Computed values

At the r²SCAN level, a tellurium dopant on an antimony site in chalcopyrite zinc tin antimonide (substitution level 1/16) (remark: doubtful) shows a substitution energy of -0.06 eV.

At the GGA-PBEsol level, a tin substitutional in niobium (substitution level 1/32) (remark: doubtful: it includes the strain energy of another functional's geometry) shows a substitution energy of -0.85 eV.

According to GGA-PBE, Sn substituting for Sb (site 2 of 2) in a sheet of Sb4S3Te3 (1 in 8) (remark: doubtful) has a substitution energy of -0.08 eV.

According to MACE-MPA-0 (machine-learned potential), a copper dopant on a manganese site (next to 4 Ni and 8 Pd) in Mn2Pd3Ni3 in P-4m2, No. 115 (substitution level 1/8) has a substitution energy of 0.50 eV.